{"compound": "α-cristobalite SiO2(101) with 4.9 single silanols per nm²", "system": "C atom (in C10H25HfN2O; bonded to 3 H and N; C-N 1.45 Å) of the adsorbed product of the step O-Hf(NEtMe)3* + tBuOH → O-Hf(NEtMe)2(OtBu)* + HNEtMe (earlier: Hf(NEtMe)4 binds at O-H and loses NEtMe as HNEtMe), coverage 0.61 per nm²", "method": "r²SCAN ΔSCF on r²SCAN+rVV10 geometries", "remark": "its lab check passed, but had no case like this; the product may have lower forms", "E_B(C 1s) (adsorbate-free surface E_vac = 0, calibrated to one experimental line) [eV]": 290.92}